Compound, Symmetry, System, Method, Density of states within about 0.2 eV of the Fermi energy [states/eV per atom]
CrB-type YSi, -, "(001) facet, 22.8 Å thick film", HSE06, 0.418
Zr2TiAl3, "P6_3/mmc, no. 194", "(10-10) facet, 14.0 Å thick film", PBEsol, 1.048